First-principles data

According to G0W0@HSE06 with spin-orbit coupling, Au2Sn3S4 (space group R-3m, No. 166) (start: HSE06) has a margin of the class by G0W0 of 0.09 eV.

According to r²SCAN, CoPdGe (space group P-62m, No. 189) has a formation energy of -0.2 eV/atom.

According to r²SCAN, Fe2GaGe (space group P4/mmm, No. 123) has a shear modulus of 35 GPa and a Young's modulus of 94 GPa.

At the r²SCAN level, MgCoCu (space group Imma) shows a magnetic moment of 0.0 μB/atom.

According to r²SCAN, Mn2Fe2O7 (space group Fd-3m, No. 227) has a formation energy of -1.7 eV/atom.

At the r²SCAN level, Os5Ir2B7 (space group P-6m2, No. 187) shows a density of 16.09 g/cm³, an energy above competing phases of 21 meV/atom, a cohesive energy of 7.26 eV/atom and a states at Fermi level of 0.24 per eV per atom.

At the r²SCAN+rVV10 level, Ca2PbSnTeSe3 (space group Pmmm, No. 47) shows a volume of 29 Å³/atom.

At the r²SCAN level, magnesium metaborate (MgB2O4) (space group P-42m, No. 111) shows a formation energy of -2.5 eV/atom.